formula  space group  case  theory  remark  result  lab value
CsCNS  -  film with its surfaces parallel to the (100) planes, approximately 8 Å thick, with Se on the outermost S sites  PBE+D3(BJ)  -  E_vac − E_CBM 1.47 eV  -
beta-cobalt monoaluminide  -  (110) facet, 8.0 Å thick film  GGA-PBE  -  workfunction 5.01 eV  -
BiSb3Se2Te4  Pm  sheet, 1 layer  rev-vdW-DF2  doubtful  valence band maximum below the vacuum level 4.22 eV  -
TaMo3S8  P-6m2  neutral H interstitial, 36-atom cell  PBE+D3(BJ)  -  DOS within ~0.4 eV of EF 0.290 states/eV per atom  -
InGaPAs  #160  (11-20) facet, 10.4 Å thick film  r2SCAN+D3(BJ)  -  surface formation energy 0.85 J m-2  -
SiGe  #187  (0001) facet, H-terminated 12.9 Å slab  r²SCAN  -  surface energy referenced to the bulk and molecular H2 0.283 J m-2  -
ZrTiGe2  #38  (010) facet, 5.8 Å thick film  GGA-PBE  -  DOS within ~0.2 eV of EF 0.894 states/eV per atom  -
Mg3ZnO4  R-3m  neutral Mg vacancy (site 2 of 2), 32-atom cell, from the pure elements  GGA-PBE  -  ΔEf 8.00 eV  -
vacancy-ordered double perovskite Rb2SnBr6  Fm-3m  (111) surface, 19.1 Å film  r²SCAN  -  E_vac − E_CBM 4.89 eV  -
CdZn2S3  #119  (100) facet, 7.9 Å thick film  GGA-PBE  -  calculated direct band gap 1.946 eV  -
zinc-blende beryllium selenide  #216  -  HSE06@PBE  -  calculated maximum gap around the Fermi energy 3.518 eV; calculated energy separation between the highest filled and lowest empty states 3.518 eV  band gap 4.3 eV (adamantine, 300 K)
sodium tetrathiophosphate  -  film with its surfaces parallel to the (001) planes, ~14 Å thick, indexed on the ordered crystal's axes  GGA-PBE  -  E_vac − E_CBM 3.36 eV  -